Simulation summary

pair of bare Mo(110) and, as its reference, amorphous SiO₂ with 4.1 OH/nm², initial uptake of MoOCl4 after the inhibitor butanal (100 Pa; a full layer wherever it stays), precursor at 10 Pa | transition-state theory on optB88-vdW//r²SCAN+rVV10 (no better than guessing on published processes) (remark: r2SCAN+rVV10 missed its lab check on sticking probabilities; first steps on ideal surfaces, not a film's selectivity; one patch of a glass that a learned potential made; the limits are for a further step that takes 1 s or no time; the slab has a lower form; this approach missed its lab check on selectivity; uptake on Mo(110) is rough) | lower limit of log10 of the uptake rate on Mo(110) over that on SiO2 (400 °C): -5.8 | lower limit of log10 of the uptake rate on Mo(110) over that on SiO2 (550 °C): -6.2 | upper limit of log10 of the uptake rate on Mo(110) over that on SiO2 (400 °C): 1.9 | upper limit of log10 of the uptake rate on Mo(110) over that on SiO2 (550 °C): -3.7